First-principles data

formula; symmetry; case; theory; result
Y2MgSe4; Fd-3m, cubic; electrons; HSE06 with spin–orbit coupling; "thermoelectric power (TEP) at 900 K with doping of 1e+18 per cubic centimetre -512 μV K⁻¹; thermoelectric power (TEP) at 900 K with doping of 1e+19 per cubic centimetre -317 μV K⁻¹; thermoelectric power (TEP) at 900 K with doping of 1e+20 per cubic centimetre -143 μV K⁻¹"
Ta4Ir5Sb5; I-4; -; r²SCAN; "Ta RMS displacement per axis at 0 K 0.027 Å; Ir RMS displacement per axis at 0 K 0.027 Å; Sb RMS displacement per axis at 0 K 0.032 Å"